DFT results

| compound | space group | case | theory | result |
|---|---|---|---|---|
| TiAuAl | P6_3/mmc, #194 | under biaxial strain of -0.75% in the (10-10) plane | PBEsol | volume 16 Å³/atom |
| CSi7 | P-4m2, #115 | - | PET-OMAD-S (machine-learned potential) | volume 17 Å³/atom |
| Cu2CoAl3 | P4/mmm, #123 | - | r2SCAN | magnetic moment 0.1 μB/atom |
| TiMo4 | C2/m, #12 | under biaxial strain of +3% in the (010) plane | PBEsol | volume 16 Å³/atom |